Computed values

With r2SCAN+rVV10, we obtain for the Cs12Ag5BiCuV5Te24(031) surface [#1] a γ_surf of 0.21 J/m^2.

With DFT (r2SCAN), we obtain for the (001) surface of Ba2RhO4 [I4/mmm] a γ_surf of 0.46 J/m^2.

Calculations on the W26C27(10-10) surface [#187] with DFT (r2SCAN) yield a γ_surf of 3.37 J/m^2.

Calculations on the (101) surface of LiPt2Al [I4/mmm] with r2SCAN+rVV10 yield a γ_surf of 1.99 J/m^2.

Calculations on the Y2Ni2O7(331) surface [#227] (spin polarisation off) with r2SCAN+U+rVV10 (remark: may be polar) yield a γ_surf of 1.77 J/m^2.

Calculations on the La3Si2O(110) surface [#15] with DFT (r2SCAN) yield a γ_surf of 0.75 J/m^2.

With r2SCAN+rVV10, we obtain for the Pd3Pb3Bi4(021) surface [#63] (remark: perhaps lowered by a distortion) a γ_surf of 0.73 J/m^2.

Calculations on the (001) surface of MgRuRhIrGeSi [Pnma] with DFT (r2SCAN) yield a γ_surf of 0.92 J/m^2.